Compound  Space group  Functional  Remark  Electron effective mass [electron masses]
HfO9Pb3Sn2  Cmmm  LAK  doubtful  0.33